DFT results

Zr2SeS (Imma)
functional: hybrid DFT (HSE06)
remark: doubtful: it includes the strain energy of another functional's geometry
ΔH_mix relative to ZrS (P4/nmm) and ZrSe (P4/nmm): 20.48 meV/atom

Zr4Se3S (I4mm)
functional: hybrid DFT (HSE06)
remark: doubtful: it includes the strain energy of another functional's geometry
ΔH_mix relative to ZrS (P4/nmm) and ZrSe (P4/nmm): 10.64 meV/atom